Simulation summary

MgHgSn2As4 in I-4 by r2SCANh → theoretical energy gap 0.5 eV